{"formula": "InRh₃C", "sg": "Pm3̄m", "xc": "HSE06 hybrid DFT", "calculated bandgap energy [eV]": 0.00}